First-principles data

At the TASK level, CaCdPH [P63mc] (+2% biaxial strain in the (0001) plane) (remark: doubtful) shows an electron effective mass of 0.47 m_0.

According to rSCAN, Pb<sub>2</sub>HfSnO<sub>6</sub> [P4/mmm, #123] has an electron effective mass of 0.30 m_0.

At the rVV10 level, C<sub>7</sub>H<sub>8</sub>P<sub>4</sub>Te [P2<sub>1</sub>, #4] shows an electron effective mass of 3.08 m_0.

According to r²SCAN, SrAsH [R3m, #160] has an electron effective mass of 0.38 m_0.